DFT results

Within r²SCAN+D3(BJ), a neutral missing Sb atom (v(Sb)) (site 5 of 5) in trigonal BiSb5Se2Te7 (P3m1) (45-atom cell, from the pure elements) is found to have an E_f of 1.54 eV.
Sr4Cu4Bi3Sb (Imm2) was studied in PET-OMat-S (machine-learned potential), where its transverse elastic wave velocity in the polycrystal equals 2.031 km/s and its Debye temperature (elastic) equals 221.1 K.
tetragonal VSiSb (P4/nmm) was studied in r²SCAN+SOC, where its DOS within ~0.2 eV of E_F equals 0.200 states/eV per atom.
Within HSE06, Cd substituting for Ga (site 1 of 2) in Cs3GaP2 (P21/c) (1 in 8) (remark: doubtful: it includes the strain energy of another functional's geometry) is found to have an energy of substitution of 1.69 eV.
The neutral O interstitial (O(i)) in hexagonal Au4Mg6Sr (P-6m2) (33-atom cell) was studied in PBEsol, where its DOS within ~0.4 eV of E_F equals 0.396 states/eV per atom.
Within r2SCAN, a Ta atom occupying an Y lattice site (Ta(Y)) in tetragonal YMg2 (I41/amd) (1 in 8) is found to have a c lattice constant of 27.43 Å, an average distance from the impurity site to the 12 nearest atoms of 3.173 Å and a change in cell volume per atom of -3.458 %.
Within r2SCAN, a Lu atom occupying a Sc lattice site (Lu(Sc)) in monoclinic ScO2 (C2/m) (1 in 8) is found to have an energy of substitution of -0.02 eV.
A neutral O self-interstitial (O(i)) in rhombohedral InCu2ScO4 (R-3m) (32-atom cell, from the pure elements) was studied in MACE-MPA-0 (machine-learned potential), where its E_f equals -0.44 eV.
A neutral missing Pd atom (v(Pd)) (site 3 of 5) in tetragonal Sn3CuPd12 (P4/mmm) (32-atom cell) was studied in r2SCAN, where its DOS within ~0.4 eV of E_F equals 0.633 states/eV per atom.
Within r²SCAN+D3(BJ), a Sb atom occupying a Cd lattice site (Sb(Cd)) in trigonal ZnCdMg2Se4 (P3m1) (1 in 4) (remark: doubtful: the moment doesn't fit the electron count, so bands are partly filled on this k-mesh) is found to have a theoretical max. energy gap near E_F of 0.528 eV and a theoretical HOMO-LUMO gap of 0.000 eV.
Within HSE03, a Ge atom occupying a Sn lattice site (Ge(Sn)) in orthorhombic CrZnSnSe4 (Imma) (1 in 4) is found to have a net spin magnetisation per cell of 11.52 μ_B and a largest atomic spin magnetic moment of 3.240 μ_B.
Within PBEsol, the (100) face of monoclinic SnAg2BaS2Se2 (C2) (12.3 Å film) is found to have an ionization potential of 4.72 eV.
CrB-type ZrSi was studied in HISS, where its DOS within ~0.2 eV of E_F equals 0.209 states/eV per atom and its ⟨v_F⟩ equals 5.809 10⁵ m/s.
The (010) surface of SrLaAgSe3 (P21/m) (8.5 Å film) was studied in PBEsol, where its ionization potential equals 4.94 eV.
Within r2SCAN, a neutral Se vacancy (next to 6 Ca) in Ca4LaSe5 (I4/mmm) (30-atom cell) is found to have a DOS within ~0.4 eV of E_F of 0.228 states/eV per atom.
Within rMS-RPBEl, hexagonal Zn3Ta (P-6m2) is found to have a DOS within ~0.4 eV of E_F of 0.509 states/eV per atom.
A neutral H interstitial in CsAgC2 (P42/mmc) (32-atom cell) was studied in PBEsol, where its net spin magnetisation per cell equals 1 μ_B and its largest atomic spin magnetic moment equals 0.177 μ_B.
monoclinic HgCd4MgS6 (Cm) was studied in HSE06, where its length of lattice vector a equals 15.28 Å, its lattice parameter b equals 4.152 Å and its c lattice constant equals 9.844 Å.
Within BLYP, the (10-10) face of hexagonal NaRb2P (P63/mmc) (9.1 Å film) is found to have a γ_surf of 0.27 J/m^2.
A Sb atom occupying a Sn lattice site (Sb(Sn)) (site 1 of 2) in trigonal Sn2In4Au3 (P3m1) (1 in 8) was studied in SG4, where its DOS within ~0.4 eV of E_F equals 0.350 states/eV per atom.
Within PET-OMAD-S (machine-learned potential), a Ga atom occupying a Sn lattice site (Ga(Sn)) in hexagonal SnPt2Sc (P63/mmc) (1 in 8) is found to have an energy of substitution of -0.22 eV.
Within PBEsol, a neutral Y-on-Mn antisite in Y3Mn2Ge7 (P2/m) (24-atom cell, from the pure elements) is found to have an E_f of 1.56 eV.
The (110) face of orthorhombic Pt3Rb2S4 (Fmmm) (11.0 Å film) was studied in HISS+SOC (remark: doubtful: it includes the strain energy of another functional's geometry), where its γ_surf equals 1.07 J/m^2.
Within r2SCAN, a vanadium atom occupying a Hf lattice site in tetragonal CuZr2Hf (P4/mmm) (1 in 8) is found to have an energy of substitution of 0.91 eV.